{"formula": "Hf₃Si₂", "sg": "P4/mbm", "case": "substitutional nickel impurity at the hafnium site (4-fold site), 1 out of 18", "xc": "HSE06", "mean density of states in a window of roughly ±0.4 eV centred on E_F [states/eV per atom]": 0.480}
{"formula": "Sr₃Ni₄Cu₄", "sg": "I-42m", "case": "substitutional gold impurity at the copper site, 1 out of 12", "xc": "PBEsol", "mean density of states in a window of roughly ±0.4 eV centred on E_F [states/eV per atom]": 0.804}
{"formula": "Ta2Ti6Si5Ge3", "sg": "Pm", "case": "Nb substituting for Ta (next to 3 Ge, 5 Si, 2 Ta and 2 Ti), 1 in 4", "xc": "r2SCAN+SOC", "mean density of states in a window of roughly ±0.4 eV centred on E_F [states/eV per atom]": 0.545}
{"formula": "Ni₆InSn", "sg": "P-6m2", "xc": "HISS", "mean density of states in a window of roughly ±0.4 eV centred on E_F [states/eV per atom]": 0.442}
{"formula": "Ag9Al2Sn", "sg": "P4/mmm", "case": "neutral Ag vacancy (site 3 of 4), 24-atom cell", "xc": "r2SCAN-L", "mean density of states in a window of roughly ±0.4 eV centred on E_F [states/eV per atom]": 0.329}
{"formula": "Mn₄AuC₂As", "sg": "P-6m2", "case": "substitutional titanium impurity at the manganese site (site 1 of 2), 1 out of 16", "xc": "HSE06", "mean density of states in a window of roughly ±0.4 eV centred on E_F [states/eV per atom]": 0.355, "spin polarisation near the Fermi level [%]": -15.94, "net spin magnetization integrated over the cell [μ_B]": 44.72, "largest on-site spin moment [μ_B]": 3.333}
{"formula": "TaTiNb₂₂", "sg": "C2/m", "xc": "SOGGA11", "mean density of states in a window of roughly ±0.4 eV centred on E_F [states/eV per atom]": 1.450}
{"formula": "Pt₂Pd₈Sn", "sg": "P-1", "xc": "PBEsol", "mean density of states in a window of roughly ±0.4 eV centred on E_F [states/eV per atom]": 1.169}
{"formula": "Y2BiO2", "sg": "I4/mmm", "case": "Hf substituting for Y, 10% Hf", "xc": "LDA", "mean density of states in a window of roughly ±0.4 eV centred on E_F [states/eV per atom]": 0.137}
{"formula": "Y₂MnNi₃Ga₄", "sg": "P-4m2", "xc": "r2SCAN+rVV10", "mean density of states in a window of roughly ±0.4 eV centred on E_F [states/eV per atom]": 0.627, "spin polarisation near the Fermi level [%]": -1.63, "largest on-site spin moment [μ_B]": 3.761}
{"formula": "SnTe (tin telluride)", "sg": "P-3m1", "case": "neutral vacancy on the tin sublattice, simulation box of 36 atoms", "xc": "r2SCAN+SOC", "mean density of states in a window of roughly ±0.4 eV centred on E_F [states/eV per atom]": 0.231}
{"formula": "Y₄Bi₃", "sg": "I-43d", "case": "substitutional tin impurity at the bismuth site, 1 out of 12", "xc": "PBEsol", "mean density of states in a window of roughly ±0.4 eV centred on E_F [states/eV per atom]": 0.918}